Calculations on an O atom (bonded to 1 Ga and 3 Zn; 3.39 Å from the defect) at an O vacancy holding one H (charge +1; as H on metal; the missing O was bonded to 2 In and 2 Zn; nearest metals In at 2.2 Å, Zn at 2.3 Å, Zn at 3.2 Å, In at 3.3 Å and Ga at 3.5 Å) in low-density amorphous InGaZnO4 (5.24 g/cm³) with r2SCAN meta-GGA (remark: not checked against measurements; a learned potential made the glass; includes a lasting rearrangement of the glass; without the cell's charged background, about 0.2 eV higher per unit of positive charge; with the core hole its sign may differ) yield a ΔEB(O 1s, initial state) with respect to the pristine-film O average of 0.04 eV and an initial-state O 1s core-level shift (CLS) from the same atom's binding energy in the pristine structure of 0.03 eV.